r2SCAN+rVV10 run on Ca-Ge co-doped wurtzite GaN with 8.33% Ca and 8.33% Ge on the cation sites, stress-free, one quasi-random Ga40Ca4Ge4N48 cell finished: average Born effective charge of Ga perpendicular to the c axis = 2.66 e, average cc component of the Born effective charge tensor of Ga = 2.78 e, average Born effective charge of Ca perpendicular to the c axis = 2.16 e, average cc component of the Born effective charge tensor of Ca = 2.30 e, average Born effective charge of Ge perpendicular to the c axis = 3.13 e, average cc component of the Born effective charge tensor of Ge = 3.22 e